Computed values

Formula; System; Functional; Remark; net Bader charge of the molybdenum atom in the ground state [e]; net Bader charge of the core-ionized molybdenum atom, core-hole charge included [e]; Peak-to-peak variation of the initial-state molybdenum 3d5/2 shift among like atoms [eV]
Mo(110), with half a layer of O in threefold hollows (2×1); "surface Mo atom (bonded to 2 O, H and 10 Mo; 1.1 Å below the adsorbate-free surface's top heavy atom; one of 3 alike) beside reacted trisilylamine (split into H6NSi3 (on Mo and O) and 3 × H (on Mo)), coverage 0.89 per nm²"; r²SCAN on r²SCAN+rVV10 geometries; other products may be lower; 0.76; 0.29; 0.12